Calculated properties

Ti6BiN [R-3m] by r²SCAN → bulk modulus 135 GPa
Ba2PdSn6 [P-3m1] by r²SCAN → elastic constant (C11) 50.8 GPa, elastic constant (C12) 13.8 GPa, elastic constant (C13) 27.1 GPa, elastic constant (C33) 89.3 GPa, elastic constant (C44) 25.1 GPa, elastic constant (C14) -0.5 GPa
YNiRuGe2 [I-4m2] by r²SCAN → field gradient Vzz (Y) -3.12 ×10²¹ V/m², field gradient's asymmetry (Y) 0.00, field gradient Vzz (Ni) -1.36 ×10²¹ V/m², field gradient's asymmetry (Ni) 0.00, quadrupole coupling size (Ni) 5.32 MHz, highest NQR line (Ni) 2.66 MHz
Ca4In5Ga2 [P2/m] by r²SCAN → field gradient Vzz (Ga) -4.59 ×10²¹ V/m², field gradient's asymmetry (Ga) 0.91, quadrupole coupling size (Ga) 19.0 MHz, highest NQR line (Ga) 10.7 MHz
CaYbH2Cl2 [P4mm] by r2SCAN + spin-orbit coupling → valence spin splitting 25 meV, conduction spin splitting 6 meV, conduction spin splitting coefficient α 0.18 eV Å
Y2H2IBr3 [P3m1] by r2SCAN+rVV10 → distance to the next valence band 0.00 eV
Cr2MnGeN [I4/mcm] by r²SCAN → absorption of a small sphere in water (400 to 700 nm) 14 μm²/μm³, absorption of a small sphere in water (700 to 1350 nm) 5.3 μm²/μm³
AgAl5Se8 [C2] by r²SCAN → shear modulus 22.4 GPa, Young's modulus 57.0 GPa, Poisson ratio 0.27, density 4.17 g/cm³, hydrostatic bulk modulus 41.4 GPa, universal anisotropy index 0.85